Calculated properties

| Compound | Space group | System | experiment | Theory | Remark | Result |
|---|---|---|---|---|---|---|
| In2GeSe2 | P-3m1 | - | - | r2SCAN+rVV10 | - | bulk elastic modulus 32 GPa |
| Cd4Te2SeS | I-4 | - | - | a fit to the RPA's screening (on r2SCAN's bands) | - | screening parameter μ 1.16 Å⁻¹ |
| Ti2In4N | P-3m1, No. 164 | (0001) face | - | DFT-r2SCAN | - | vacuum work function 3.9 eV |
| Ag2CdSnTe3S | Cm, No. 8 | Ge incorporated on the Ag sublattice | - | a hydrogen-like model (on r2SCAN+rVV10's band mass) | a hydrogen-like estimate | donor level below the CBM (DD-RSH-CAM) 0.01 eV; DD-RSH-CAM energy separation between the deepest defect level and the nearer of the VBM and CBM 0.01 eV |
| Li11Nb12O36 | P1 | - | - | DFT-r2SCAN | - | ΔHf -2.8 eV atom⁻¹ |
| Sr2PbN2 | P42/mbc, No. 135 | - | - | DFT-r2SCAN | - | bulk elastic modulus 62 GPa |
| PrNi2Sb2 | P4/nmm, No. 129 | - | - | DFT-r2SCAN | - | ρ_calc 8.36 g cm⁻³; energy above the lowest-energy combination of other phases -6 meV/atom; Fermi-level density of states 0.41 per eV per atom |
| SnGeTe2 | Pm, No. 6 | Cl interstitial | - | the study of a defect (r2SCAN+rVV10, against HSE06's band edges) | - | E_f(defect) at EF = (EV + EC)/2 for the most favorable chemical potentials 1.09 eV; ΔEf of the interstitial (EF at mid-gap, μ of the pure element) -0.51 eV |
| SrCu4Ga2 | I4/mcm, No. 140 | - | - | DFT-r2SCAN | - | ΔHf -0.2 eV atom⁻¹ |
| Ca3Pd4Bi8 | Pbam, No. 55 | - | - | revTPSS | - | ρ_calc 9.64 g cm⁻³; Fermi-level density of states 0.39 per eV per atom |
| Pd3Bi2S2 | C2/m, No. 12 | (001) face | - | r2SCAN+rVV10 | - | vacuum work function 4.7 eV |
| Li3SrP2 | C2/m, No. 12 | - | - | DFT-r2SCAN | - | magnetic moment 0.0 μ_B/atom |
| Ga8Sb7N | F-43m, No. 216 | - | - | r2SCAN+rVV10 | - | ΔHf -0.1 eV atom⁻¹ |
| cesium pentafluorotellurate(IV) | Pnma, No. 62 | - | - | r2SCAN+rVV10 | - | elastic shear modulus 7 GPa; Young's modulus E 19 GPa |
| Lu8Bi7TeO32 | C2 | - | - | r2SCANh | - | average volume per atom 12 Å³/atom |
| SrTi2Nb2O6 | P4/mmm, No. 123 | neutral O monovacancy, O-rich chemical potentials | - | r2SCAN+U | - | defect formation enthalpy ΔHf 5.7 eV |
| Ra4TiAs4 | P-43n | - | - | r2SCAN+rVV10 | - | bulk elastic modulus 39 GPa |
| CaSiTeO6 | P312, No. 149 | - | - | DFT-HSE06 | - | computed band gap 5.5 eV |
| Cu2SeBr | I-42d | - | - | HSE06+D3 | - | maximum local magnetic moment 0.25 μ_B; volume magnetization μ0M 0.13 T |
| rubidium tetrathiomolybdate | Pnma, No. 62 | - | - | DFT-HSE06 | - | computed band gap 2.4 eV |
| ZnGaPbBi3 | Imm2 | (013) surface | - | r2SCAN+rVV10 | - | surface energy 0.5 J/m2 |
| Ho3ScO6 | R-3 | - | - | G0W0@r2SCAN | 4f levels left out | computed direct–fundamental quasiparticle gap difference (G₀W₀, electron–hole interaction neglected) 0.00 eV |
| Mg12CdZn23O36 | Cm, No. 8 | (010) face | - | DFT-r2SCAN | - | surface energy 1.3 J/m2 |
| Al4SnC4 | P63mc, No. 186 | - | - | r2SCAN+rVV10 | - | computed band gap 1.0 eV |
| rock-salt ZrN | Fm-3m | - | Debye temperature 515 K (calorimetric) | r2SCAN, from the elastic constants | - | polycrystalline longitudinal sound velocity 8.08 km/s; polycrystalline transverse sound velocity 4.65 km/s; elastic Debye temperature 666 K |
| Mg4ZnSe5 | R3m, No. 160 | - | - | DFT-HSE06 | - | computed Eg (direct) 3.01 eV; bandgap calculated with spin–orbit coupling (SOC) 2.87 eV |
| EuNi2Sb2 | I4/mmm, No. 139 | (116) face | - | r2SCAN+rVV10 | - | vacuum work function 4.0 eV |
| Zn2GeTe4 | I-42m, No. 121 | - | - | r2SCAN+rVV10 | - | elongation of the equilibrium crystal shape 1.08; equilibrium morphology flatness 1; mean surface energy of the equilibrium morphology 0.41 J/m2; formation energy of a 5 nm nanoparticle -0.204 eV atom⁻¹; degree of sphericity of the equilibrium crystal habit 0.90 |
| Ti2W | P-3m1 | - | - | DFT-r2SCAN | - | maximum local magnetic moment 0.44 μ_B; volume magnetization μ0M 0.00 T; magnitude of the spin polarization at the Fermi level 0.00 %; E(lowest non-FM order) − E(FM) -10 meV per magnetic atom |
| TlCd(NO2)3 | R3 | - | - | r2SCAN+rVV10 | - | computed band gap 2.4 eV |
| MnFeGa2 | P4/mmm | - | - | DFT-r2SCAN | - | ρ_calc 7.72 g cm⁻³; energy above the lowest-energy combination of other phases 1 meV/atom; cohesion energy 3.57 eV atom⁻¹; Fermi-level density of states 0.44 per eV per atom |
| CsTaWO6 | Imma, No. 74 | - | CsTaWO6 (defect pyrochlore, Fd-3m): optical gap 3.8 eV (powder, undoped) | DFT-r2SCAN | - | computed band gap 3.2 eV |